| Crystal | Symmetry | Functional | Average volume per atom [Å³/atom] |
|---|---|---|---|
| RhIn2 | P4/mmm | HSE06 | 21.0 |